{"formula": "α-GaN", "case": "silicon replacing nitrogen (Si_N), charge -1", "xc": "r²SCAN", "distance of the silicon atom from its nominal lattice position [Å]": 0.02}